Formula & System & Functional & Remark & Reaction energy E$_{r}$ for occupying the vacant O site from ½Cl$_{2}$ (charge state going from 0 to +1, electron chemical potential at the CBM, negative if downhill) [eV] \\
\hline
Cl on O's site in amorphous Ga-Zn oxide (Ga:Zn = 5:1) & at an O site originally bonded to Ga at 1.79 Å, Ga at 1.88 Å, Ga at 1.91 Å & HISS & a learned potential made the glass; not checked against measurements; one site in one model & 0.43 \\